DFT results

We ran r2SCAN+rVV10 on trigonal TbPbCsCl6 [P312] and found that its electron effective mass in the ab plane is 2.5 m_e and its electron mass parallel to the c-axis is 3.0 m_e.